Q: What does r²SCAN give for SrMg2Al2N4 in Cm (at 600 K)?
A: The a-axis κph within one 100 nm crystallite is 3.8 W m⁻¹ K⁻¹, the κL along b in a single 100 nm grain is 7.1 W m⁻¹ K⁻¹ and the single-grain lattice thermal conductivity κl (c axis, 100 nm grain) is 3.7 W m⁻¹ K⁻¹.

Q: What does r²SCAN give for monoclinic GdP5 in P2_1/m, monoclinic (T/K = 300)?
A: The a-axis κph within one 100 nm crystallite is 2.9 W m⁻¹ K⁻¹, the κL along b in a single 100 nm grain is 4.9 W m⁻¹ K⁻¹ and the single-grain lattice thermal conductivity κl (c axis, 100 nm grain) is 3.8 W m⁻¹ K⁻¹.

Q: What does r²SCAN give for LiAg3Ru2O6 in C2/m (at 300 K)?
A: The a-axis κph within one 100 nm crystallite is 4.7 W m⁻¹ K⁻¹, the κL along b in a single 100 nm grain is 4.5 W m⁻¹ K⁻¹ and the single-grain lattice thermal conductivity κl (c axis, 100 nm grain) is 7.8 W m⁻¹ K⁻¹.

Q: What does r2SCAN+U+rVV10 give for hexagonal MoI3 in P6_3/mcm, hexagonal (T/K = 300)?
A: The a-axis κph within one 100 nm crystallite is 0.45 W m⁻¹ K⁻¹, the κL along b in a single 100 nm grain is 0.45 W m⁻¹ K⁻¹ and the single-grain lattice thermal conductivity κl (c axis, 100 nm grain) is 5.0 W m⁻¹ K⁻¹.

Task: estimate the r2SCAN+U result for Tl2Nb6VCl18 in R-3 (at 600 K).
Answer: a-axis κph within one 100 nm crystallite 0.28 W m⁻¹ K⁻¹, κL along b in a single 100 nm grain 0.28 W m⁻¹ K⁻¹ and single-grain lattice thermal conductivity κl (c axis, 100 nm grain) 0.34 W m⁻¹ K⁻¹

Q: What does r²SCAN give for trigonal SrCa2O3 in P-3m1, trigonal (T/K = 600)?
A: The a-axis κph within one 100 nm crystallite is 3.7 W m⁻¹ K⁻¹, the κL along b in a single 100 nm grain is 3.7 W m⁻¹ K⁻¹ and the single-grain lattice thermal conductivity κl (c axis, 100 nm grain) is 2.7 W m⁻¹ K⁻¹.

Q: What does r²SCAN give for Cu2HgSnTeS3 in Cm (at 300 K)?
A: The a-axis κph within one 100 nm crystallite is 0.98 W m⁻¹ K⁻¹, the κL along b in a single 100 nm grain is 1.1 W m⁻¹ K⁻¹ and the single-grain lattice thermal conductivity κl (c axis, 100 nm grain) is 0.83 W m⁻¹ K⁻¹.

Task: estimate the r2SCAN+U result for double perovskite CaMnTi2O6 in P4_2mc, tetragonal (T/K = 300).
Answer: a-axis κph within one 100 nm crystallite 3.3 W m⁻¹ K⁻¹, κL along b in a single 100 nm grain 3.3 W m⁻¹ K⁻¹ and single-grain lattice thermal conductivity κl (c axis, 100 nm grain) 2.6 W m⁻¹ K⁻¹